Crystal  Symmetry  Theory  Remark  E_f [eV/atom]
Al7GaSr2  #115  SevenNet-0 (machine-learned potential)  -  -0.26
MgAu2GeS2Se2  C2  PBEsol  -  -0.44
BaIn2Mg6  #123  PBEsol  -  -0.18
La4S2Se3Te  #6  LDA  doubtful: it includes the strain energy of another functional's geometry  -1.81
K2CdGeS4  C2  PET-OMAD-S+D3(BJ) (machine-learned potential)  -  -0.96
Al7Ru  #2  PET-OMAD-S (machine-learned potential)  -  -0.20
Zr2N2S  I4/mmm  PBEsol  -  -1.58
K2Na4Rb2S3Se  #107  r2SCAN+D4  doubtful: it includes the strain energy of another functional's geometry  -1.30